Computed values

Compound & Symmetry & System & Theory & Remark & Electron affinity (EA) [eV] \\
\hline
ferroelectric NaNO2 & - & (100) facet, 8.9-Å-thick slab & LAK & - & 3.10 \\
BiSbSeTe2 & - & 2D slab & PW91 & - & 4.56 \\
WMoO6 & Pm & 2D slab, 2 layers thick & vdW-DF-C09 & doubtful & 8.00 \\
ZrTiP2Cl2 & - & Ga substituting for Ti in a sheet, 1 in 6 & HSEsol & doubtful & 5.91 \\